DFT results

formula  case  method  remark  result
α-cristobalite SiO₂(101) surface with a single-silanol density of 4.9 nm⁻²  reaction O-W(NtBu)2(NMe2)* + O3 → O-W(NtBu)2(NMeCH2-OOOH)* (oxidant's insertion; following O-H* + W(NtBu)2(NMe2)2 → O-W(NtBu)2(NMe2)* + HNMe2; the grafted W is bonded to one O of the surface), 1.63 nm² cell  HSE06-D3(BJ)//r2SCAN+rVV10  not checked against measurements; a higher saddle may lie on the way; a lower path may exist; an electron probably moves on adsorption; one determinant describes ozone poorly; the surface has already gained unpaired spins  energy barrier measured from the adsorbed state 0.58 eV; overall energy barrier (largest rise from any state to a later one) 0.58 eV
chlorinated (1̄11)-oriented slab of monoclinic HfO₂ with 9.2 × 10¹⁴ chlorine atoms per cm²  ligand transfer Cl* + SiI(CH3)3 → I* + SiCl(CH3)3, which hands I to a top Hf atom (originally bonded to 4 O and 3 Cl), 1.31 nm² cell  rev-vdW-DF2//r2SCAN+rVV10  r2SCAN+rVV10 missed its lab check on barriers; a lower path may exist; includes the strain of a crowded layer  energy barrier from the adsorbed state 2.00 eV; relative energy of the transition state, with the separated reactants as zero 1.62 eV
bare wurtzite ZnO(10-10)  reaction WF5* → WF4* + F* (further dissociation; following WF6 → WF5* + F*; the grafted W is bonded to one O of the surface), 1.34 nm² cell  HSE06-D3(BJ)//r2SCAN+rVV10  not checked against measurements  activation energy from an intermediate 0.48 eV; reverse reaction barrier measured from an intermediate 0.46 eV
otherwise clean GaP(001)-(2×4) with mixed dimers  reaction AsH2C(CH3)3(g) + CH3* → AsHC(CH3)3* + CH4(g) (exchange with a surface group; the molecule's H atom bonds to the surface group's C atom, and the rest of the molecule stays on the surface) at a surface Ga atom, a neighbouring P bears H, 2.36 nm² cell  RPBE//r2SCAN+rVV10  not checked against measurements; the barrier may be largely the molecule's release from another site  reaction barrier with respect to the adsorbed initial state 1.68 eV; energy of the activated complex with the isolated reactants taken as zero 1.62 eV; E(TS) − E(adsorbed products) 1.98 eV
ScF₃ (100) facet at its site of sixfold coordination  ligand transfer F* + SiCl4 → Cl* + SiFCl3, which hands Cl to a top Sc atom (originally bonded to 6 F), 1.62 nm² cell  HSE06-D3(BJ)//r2SCAN+rVV10  r2SCAN+rVV10 missed its lab check on barriers  energy barrier from the adsorbed state 0.46 eV; relative energy of the transition state, with the separated reactants as zero -0.23 eV; reverse reaction barrier with the products still adsorbed 0.83 eV
otherwise hydrogen-covered (0001̄) face of 4H-SiC with bilayer steps  reaction BH2* → BH* + H* (decomposition of an adsorbed fragment; the group's H moves to a surface Si atom that is two bonds from its site) at two neighbouring atoms of a step's edge (Si-BH2 and bare Si), 2.62 nm² cell  rev-vdW-DF2//r2SCAN+rVV10  r2SCAN+rVV10 missed its lab check on barriers; a higher saddle may lie on the way  activation energy Ea 0.74 eV; reverse barrier 0.16 eV
hydroxyl-covered α-Al₂O₃(0001) surface bearing 15.3 bridging OH groups nm⁻²  reaction Co(CO)3(NO) → Co(CO)2(NO)* + CO (neutral ligand's displacement), 1.37 nm² cell  r2SCAN+rVV10  not checked against measurements  energy barrier measured from the adsorbed state 1.43 eV; ΔE‡ measured from the infinitely separated reactants 0.92 eV; reverse activation barrier measured from the adsorbed final state 0.66 eV; Ea,overall incl. desorption (largest energy increase from any state to a later one) 1.43 eV
LaF₃ (0001)  ligand transfer F* + Zn(C2H5)2 → C2H5* + ZnF(C2H5), which hands C2H5 to a top La atom (originally bonded to 9 F), 1.33 nm² cell  RPBE//r2SCAN+rVV10  r2SCAN+rVV10 missed its lab check on barriers; a lower path may exist; the barrier may be largely the molecule's release from another site  energy barrier from the adsorbed state 1.49 eV; relative energy of the transition state, with the separated reactants as zero 1.96 eV; reverse reaction barrier with the products still adsorbed 0.07 eV; Ea,overall (largest rise from any state to a later one, incl. desorption) 2.10 eV
bare monoclinic ZrO2(001)  etch step *ZrCl + HCl(g) → *ZrCl-Cl + H (on 1 O), where Cl is shared with Zr (HCl splitting its H-Cl bond; once the site has reacted with 1 HCl), 1.07 nm² cell  r2SCAN+rVV10  not checked against measurements; no saddle was found; the surface is metastable, as it has a lower form  ΔE‡ relative to the initial state of the path 0.00 eV
CdF₂ (111)  ligand transfer F* + AlCl(CH3)2 → Cl* + AlF(CH3)2, which hands Cl to a top Cd atom (originally bonded to 7 F), 1.50 nm² cell  RPBE//r2SCAN+rVV10  r2SCAN+rVV10 missed its lab check on barriers; no saddle was found  energy barrier from the adsorbed state 0.00 eV
2×1 reconstruction of the clean Ge(001) surface  reaction AsCl3(g) → AsCl2* + Cl* (dissociative adsorption; the two halves go to the two atoms of one dimer) at whichever two nearby dimer atoms give the lowest path (bare Ge and bare Ge), 2.56 nm² cell  RPBE//r2SCAN+rVV10  r2SCAN+rVV10 missed its lab check on barriers  energy barrier measured from the adsorbed state 0.07 eV; ΔE‡ measured from the infinitely separated reactants 0.17 eV; reverse barrier 1.46 eV; overall energy barrier (largest rise from any state to a later one) 0.17 eV
otherwise hydrogen-terminated Si(001)-2×1 surface  reaction Br* + H* → HBr(g) (recombinative desorption) at facing atoms of two dimer rows (Si-Br and Ge-H), 2.36 nm² cell  rev-vdW-DF2//r2SCAN+rVV10  r2SCAN+rVV10 missed its lab check on barriers; no saddle was found  Ea 2.94 eV
pristine Cu(100) surface  reaction H2 → H* + H* (dissociative adsorption), 1.01 nm² cell  r2SCAN+rVV10  this method missed its lab check on barriers  energy barrier measured from the adsorbed state 0.32 eV; ΔE‡ measured from the infinitely separated reactants 0.23 eV; reverse barrier 0.88 eV; overall energy barrier (largest rise from any state to a later one) 0.32 eV
hydroxylated β-Ga2O3(010), with 5.8 terminal OH and 5.8 bridging OH per nm²  reaction O-In(acac)2* + H2O → O-In(OH)(acac)* + Hacac (co-reactant's ligand exchange; following O-H* + In(acac)3 → O-In(acac)2* + Hacac; the grafted In is bonded to one O and two OH of the surface), 1.37 nm² cell  rev-vdW-DF2//r2SCAN+rVV10  r2SCAN+rVV10 missed its lab check on barriers; a higher saddle may lie on the way; a lower path may exist; the barrier may be largely the molecule's release from another site; the reference surface relaxed to a lower form  reaction barrier, largest energy increase from a minimum to a saddle 1.56 eV; ΔE‡ measured from the infinitely separated reactants 0.60 eV; reverse reaction barrier measured from an intermediate 0.45 eV
amorphous Y2Si2O7  reaction Si-O + NH3 → Si-NH2 + H-O of one molecule with one Si-O bond, at one 1.61 Å bond picked for a low transition state, with the attacked Si bonded to 4 O, and the leaving O to 1 Si and 2 Y at angles of 88° and 141° to the bond  r2SCAN on r2SCAN+rVV10 geometries  barely checked against measurements; a learned potential made the glass; other bonds change too; probably about 0.2 eV too low, to judge by coupled cluster on molecules; the search is unsure in glasses with a metal; the highest of 2 saddles; includes the molecule's move from another atom, where it may react more easily; the attacked bond doesn't fully break  ETS − E(lowest state of the molecule beside the bond) 1.19 eV
NiCl₂ (101̄4)  ligand transfer Cl* + Ga(CH3)3 → CH3* + GaCl(CH3)2, which hands CH3 to a top Ni atom (originally bonded to 5 Cl), 1.44 nm² cell  r2SCAN+rVV10  this method missed its lab check on barriers; a higher saddle may lie on the way; a lower path may exist; the saddle may be that of another motion  energy barrier from the adsorbed state 1.32 eV; relative energy of the transition state, with the separated reactants as zero 0.45 eV; reverse reaction barrier with the products still adsorbed 0.01 eV
a-Si₂N₂O (1.7 NH₂ nm⁻², 3.4 OH nm⁻², 3.4 NH nm⁻²)  etch step (*NH)(*O)Si(OH)2 + H2O(g) → (*O)Si(OH)3 + *NH2 (H2O breaking the Si-N back bond, with a neighbouring group of the surface as the proton's relay; once the site has reacted with 1 H2O), at the Si that starts bonded to O at 1.62, O at 1.63, O at 1.66 and N at 1.71 Å, whose 1.71 Å bond breaks, 1.18 nm² cell  HSE06-D3(BJ)//r2SCAN+rVV10  r2SCAN+rVV10 missed its lab check on barriers; its edge-sharing tetrahedra may be unusually reactive; one patch of a glass that a learned potential made; one site of one small amorphous model; the surface is metastable, as it has a lower form  activation energy Ea with respect to the adsorbed reactant state 2.42 eV; transition-state energy minus the sum of the isolated reactant energies 1.69 eV; reverse barrier 0.70 eV
bare zinc-blende ZnS(110)  etch step CCl4(g) → CCl3 (near the surface, with no covalent bond to it) + Cl (on 1 Zn), where the CCl3 is held as a cation (CCl4 breaking its C-Cl bond), 1.22 nm² cell  rev-vdW-DF2//r2SCAN+rVV10  not checked against measurements; the saddle may be that of another motion  energy barrier from the adsorbed state 0.92 eV; relative energy of the transition state, with the separated reactants as zero 0.50 eV; reverse barrier 0.05 eV; overall barrier (largest rise from any state to a later one) 0.92 eV
adsorbate-free GaAs(110)  reaction PH3(g) → PH2* + H* (dissociative adsorption; PH2 goes to the Ga atom and H to the N atom) at two bonded surface atoms (bare Ga and bare N), 1.35 nm² cell  rev-vdW-DF2//r2SCAN+rVV10  r2SCAN+rVV10 missed its lab check on barriers  energy barrier measured from the adsorbed state 0.92 eV; ΔE‡ measured from the infinitely separated reactants 0.26 eV; reverse barrier 1.72 eV
adsorbate-free amorphous InGaZnO₄  etch step CHF3(g) → CHF2 (on 1 O) + F (on 1 Ga), with the surface's O-Ga parted (CHF3 breaking its C-F bond), 1.16 nm² cell  RPBE//r2SCAN+rVV10  not checked against measurements; a lower path may exist; one patch of a glass that a learned potential made  energy barrier from the adsorbed state 1.90 eV; relative energy of the transition state, with the separated reactants as zero 1.87 eV; reverse barrier 2.94 eV
Si(110) with one F bonded to every outermost Si atom  etch step (*Si)SiF3 + Cl(g) → *Si• + SiClF3(g) (Cl• breaking the last Si-Si back bond; once the site has reacted with 2 F2), 1.25 nm² cell  HSE06-D3(BJ)//r2SCAN+rVV10  this method missed its lab check on barriers; a barrierless path may exist; semilocal DFT tends to lower or remove radicals' barriers  energy barrier from the adsorbed state 0.48 eV; reverse reaction barrier with the products still adsorbed 4.06 eV; Ea,overall (largest rise from any state to a later one, incl. desorption) 0.48 eV
amorphous LaAlO3  reaction Al-O + H2O → Al-OH + H-O of one molecule with one Al-O bond, at one 1.78 Å bond picked as typical, with the attacked Al bonded to 4 O, and the leaving O to 2 Al and 1 La at angles of 114° and 122° to the bond  rev-vdW-DF2 on r2SCAN+rVV10 geometries  barely checked against measurements; a learned potential made the glass; other bonds change too; probably about 0.2 eV too low, to judge by coupled cluster on molecules; the search is unsure in glasses with a metal; includes the molecule's move from another atom, where it may react more easily  ETS − E(lowest state of the molecule beside the bond) 1.50 eV
amorphous La2Si2O7  reaction Si-O + HF → Si-F + H-O of one molecule with one Si-O bond, at one 1.61 Å bond picked as typical, with the attacked Si bonded to 4 O, and the leaving O to 1 Si and 3 La at angles of 94°, 96° and 145° to the bond  PBE0-D3(BJ) on r2SCAN+rVV10 geometries  barely checked against measurements; a learned potential made the glass; other bonds change too; probably about 0.2 eV too low, to judge by coupled cluster on molecules; the search is unsure in glasses with a metal; includes the molecule's move from another atom, where it may react more easily; the attacked bond doesn't fully break  ETS − E(lowest state of the molecule beside the bond) 1.27 eV
GaAs (110) surface, otherwise clean  reaction CH3* + H* → CH4(g) (recombinative desorption) at two top atoms that face each other across a trough (Ga-CH3 and As-H), 1.35 nm² cell  ωB97M-V//r2SCAN+rVV10  r2SCAN+rVV10 missed its lab check on barriers  activation energy Ea 1.44 eV; reverse activation barrier measured from the adsorbed final state 2.22 eV